Fe4Co8Ga3Ge [R-3m] | r²SCAN | heat of formation -0.25 eV atom⁻¹
AgZn6Ga [R-3] | r²SCAN | bare Drude plasma energy 6.95 eV | smallest principal Drude plasma energy ħω_p 6.79 eV | position of the lowest plasmon resonance 12.11 eV | LSPR quality factor −ε′/ε″ (λ = 633 nm) 0.87 | solar absorptance of an opaque sample 20 % | visible light transmittance of a 10 nm film 9 %
V3MoFe2 [Cmmm] | r²SCAN | density of states at the Fermi energy 0.70 per eV per atom
LuFePoO6 [P-31c, #163] | r2SCAN+U | heat of formation -1.91 eV atom⁻¹
intermetallic BaIn2SnBi2 [Pmc2_1, #26] | r2SCAN+rVV10 | volume per atom 33.5 Å³ per atom
intermetallic Ca8MgPd2 [C2/m, #12] | r²SCAN | volume per atom 32.8 Å³ per atom
BaCa2AgF8 [P-1] | r²SCAN | volume per atom 15.2 Å³ per atom
Y3N2S [P-3m1, #164] | r²SCAN | B_0 137 GPa